First-principles data

With r2SCAN, we obtain for an In atom (bonded to 5 O; 3.08 Å from the defect) at an O vacancy holding two H (charge 0; as two H on metals; the missing O was bonded to 4 Zn; nearest metals Zn at 1.7 Å, Zn at 2.0 Å, Zn at 2.1 Å, Zn at 2.6 Å and In at 3.1 Å) in amorphous In-Zn-O with In:Zn = 1:5 (remark: not checked against measurements; a learned potential made the glass; with the core hole its sign may differ) an initial-state ΔBE(In 1s) vs. the In mean in the defect-free film of 0.00 eV and a defect-induced initial-state shift in the In 1s binding energy of the same atom of -0.30 eV.

With r2SCAN, we obtain for an In atom (with a share of the trapped electrons; neighbours O at 2.07, 2.15, 2.23 and 2.62 Å; H at 2.18 Å; nearest metal In at 2.97 Å; 1.72 Å from the defect) at an O vacancy holding one H (charge -1; as H on metal; the missing O was bonded to 4 In; nearest metals In at 1.7 Å, In at 2.4 Å, In at 2.4 Å, In at 2.8 Å and Zn at 3.4 Å) in amorphous In-Zn-O with In:Zn = 5:1 (remark: not checked against measurements; a learned potential made the glass; metals trap two of the electrons, and in HSE06 such forms are almost never as stable as charge +1; without the cell's charged background, about 0.2 eV higher per unit of positive charge; with the core hole its sign may differ) an initial-state ΔBE(In 1s) vs. the In mean in the defect-free film of 0.38 eV and a defect-induced initial-state shift in the In 1s binding energy of the same atom of 0.55 eV.

With r2SCAN, we obtain for an In atom (with a share of the trapped electrons; neighbours O at 2.21, 2.26 and 2.31 Å; nearest metal Zn at 2.75 Å; 1.64 Å from the defect) at an O vacancy holding one H (charge -1; as H on metal; the missing O was bonded to 1 In, 1 Ga and 1 Zn; nearest metals In at 1.6 Å, Zn at 1.9 Å, Ga at 2.1 Å, Ga at 3.1 Å and Ga at 3.3 Å) in amorphous oxide with a metal composition of In:Ga:Zn = 1:2:1 (remark: not checked against measurements; a learned potential made the glass; it may ionize in a larger cell; metals trap two of the electrons, and in HSE06 such forms are almost never as stable as charge +1; includes a lasting rearrangement of the glass; without the cell's charged background, about 0.2 eV higher per unit of positive charge; with the core hole its sign may differ) an initial-state ΔBE(In 1s) vs. the In mean in the defect-free film of 0.04 eV and a defect-induced initial-state shift in the In 1s binding energy of the same atom of -0.61 eV.

With r2SCAN, we obtain for an In atom (bonded to 5 O; 3.28 Å from the defect) at two interstitial H from a split H2 (charge 0; as one H on metal and a hydroxyl; the metals nearest to either H are In at 1.7 Å, In at 2.7 Å, In at 2.8 Å, In at 2.9 Å and In at 3.2 Å) in amorphous form of In2O3 (remark: not checked against measurements; a learned potential made the glass; includes a lasting rearrangement of the glass; with the core hole its sign may differ) an initial-state ΔBE(In 1s) vs. the In mean in the defect-free film of -0.05 eV and a defect-induced initial-state shift in the In 1s binding energy of the same atom of -0.17 eV.

With r2SCAN, we obtain for an In atom (bonded to 5 O; 3.80 Å from the defect) at an O vacancy holding one H (charge -1; as H on metal; the missing O was bonded to 1 In and 3 Zn; nearest metals In at 1.6 Å, Zn at 2.0 Å, Zn at 2.0 Å, Zn at 2.2 Å and Zn at 3.1 Å) in amorphous oxide with a metal composition of In:Ga:Zn = 2:1:3 (remark: not checked against measurements; a learned potential made the glass; it may ionize in a larger cell; metals trap two of the electrons, and in HSE06 such forms are almost never as stable as charge +1; without the cell's charged background, about 0.2 eV higher per unit of positive charge; with the core hole its sign may differ) an initial-state ΔBE(In 1s) vs. the In mean in the defect-free film of -0.08 eV and a defect-induced initial-state shift in the In 1s binding energy of the same atom of -0.19 eV.

Calculations on an In atom (neighbours O at 2.03, 2.08, 2.09 and 2.20 Å; nearest metal Zn at 3.10 Å; 2.44 Å from the defect) at an O vacancy (charge +2; the missing O was bonded to 1 In, 1 Ga and 1 Zn; nearest metals Zn at 2.3 Å, In at 2.4 Å, Ga at 2.6 Å, In at 3.0 Å and In at 3.2 Å) in amorphous oxide with a metal composition of In:Ga:Zn = 2:3:1 with r2SCAN (remark: not checked against measurements; a learned potential made the glass; includes a lasting rearrangement of the glass; without the cell's charged background, about 0.2 eV higher per unit of positive charge; with the core hole its sign may differ) yield an initial-state ΔBE(In 1s) vs. the In mean in the defect-free film of 1.19 eV and a defect-induced initial-state shift in the In 1s binding energy of the same atom of 0.80 eV.

With r2SCAN, we obtain for an In atom (bonded to 5 O; to 6 O without the defect; 2.50 Å from the defect) at interstitial H (charge -1; as a hydroxyl; nearest metals In at 2.4 Å, In at 2.5 Å, In at 2.5 Å, In at 2.9 Å and Ga at 3.2 Å) in amorphous In-Ga-O with In:Ga = 2:1 (remark: not checked against measurements; a learned potential made the glass; it may ionize in a larger cell; metals trap two of the electrons, and in HSE06 such forms are almost never as stable as charge +1; includes a lasting rearrangement of the glass; without the cell's charged background, about 0.2 eV higher per unit of positive charge; with the core hole its sign may differ) an initial-state ΔBE(In 1s) vs. the In mean in the defect-free film of 0.40 eV and a defect-induced initial-state shift in the In 1s binding energy of the same atom of 0.29 eV.

Calculations on an In atom (neighbours O at 2.08, 2.11, 2.12, 2.13 and 2.17 Å; nearest metal Zn at 2.96 Å; 2.32 Å from the defect) at an O vacancy (charge +2; the missing O was bonded to 2 In and 1 Ga; nearest metals In at 2.0 Å, In at 2.3 Å, Ga at 2.5 Å, In at 3.1 Å and In at 3.4 Å) in amorphous In-Ga-Zn oxide (In:Ga:Zn = 2:1:1) with r2SCAN (remark: not checked against measurements; a learned potential made the glass; includes a lasting rearrangement of the glass; without the cell's charged background, about 0.2 eV higher per unit of positive charge; with the core hole its sign may differ) yield an initial-state ΔBE(In 1s) vs. the In mean in the defect-free film of 0.20 eV and a defect-induced initial-state shift in the In 1s binding energy of the same atom of 0.71 eV.